Computed values

Within HSE06 ΔSCF on r2SCAN geometries, a Ga atom (with a share of the trapped electrons; neighbours O at 1.90, 1.90 and 1.93 Å; nearest metal Ga at 2.60 Å; 1.36 Å from the defect) at an O vacancy (charge 0; the missing O was bonded to 3 Ga; nearest metals Ga at 1.4 Å, Ga at 1.6 Å, Ga at 2.1 Å, Ga at 3.0 Å and Ga at 3.4 Å) in amorphous Ga2O3 (remark: not checked against measurements; a learned potential made the glass) is found to have a Ga 2p core-level shift (CLS) from the mean Ga binding energy in the pristine film of -0.37 eV.
Within LAK on r2SCAN geometries, an O atom (bonded to 1 In, 1 Ga and 1 Zn at 1.82 to 2.06 Å) in reduced-density amorphous InGaZnO4 (ρ = 5.24 g cm⁻³) (non-defective cell, melt-quench realization 5) (remark: such values missed their lab check; a learned potential made the glass) is found to have a ¹⁷O QCC (C_Q) of 4.34 MHz.
Within r2SCAN+rVV10, C-substituted HfO2 with the tetragonal P42/nmc structure and an C cation fraction of 3.12% (zero pressure, one Hf31CO64 SQS) (remark: this method missed its lab check; the tetragonal cell is distorted, and is tetragonal only on average) is found to have an average low-frequency dielectric constant at constant strain of 28.5, a lowest eigenvalue of the clamped static dielectric tensor of 19.0, an intermediate principal static κ at fixed strain of 30.9 and a highest principal static k value at fixed strain of 35.5.
A Zn atom (bonded to 4 O; 2.73 Å from the defect) at interstitial H (charge +1; as a hydroxyl; nearest metals Zn at 2.5 Å, Zn at 2.5 Å, In at 2.6 Å, Zn at 2.7 Å and In at 2.7 Å) in amorphous multicomponent oxide with In, Ga and Zn cations in a mole ratio of 1:1:4 was studied in r²SCAN (remark: such values missed their lab check; a learned potential made the glass; includes a lasting rearrangement of the glass), where its nuclear quadrupole coupling constant C_Q of ⁶⁷Zn equals -8.2 MHz and its quadrupolar asymmetry parameter ηQ equals 0.60.